First-principles data

CoCu2 [P2/m] was studied in r2SCAN meta-GGA, where its calculated energy band gap equals 0.00 eV. A sheet of TiGeTe6 [C2/m] (2 layers) was studied in HSEsol+SOC, where its conduction band minimum below the vacuum level equals 4.36 eV.